compound; space group; case; method; result
Ni3Pt2CoSi6; P4mm, no. 99; -1% uniaxial strain along [110]; GGA-PBEsol; atomic volume 12.3 A^3/atom
GaCr4; I4/m, no. 87; on the lattice of Fe4Ga; GGA-PBEsol; density of states within about 0.2 eV of the Fermi energy 1.159 states/eV per atom
Pd4Nb4Si3Ge; Pm, no. 6; -3.6% uniaxial strain along [010], other dimensions held; r²SCAN; "density of states within about 0.4 eV of the Fermi energy 0.509 states/eV per atom; energy relative to the unstrained structure 18.25 meV atom⁻¹; σ_uniaxial (tensile > 0) -10.91 GPa"
SnF4; C2/c; -; r²SCAN+rVV10; electron band mass 0.44 m_e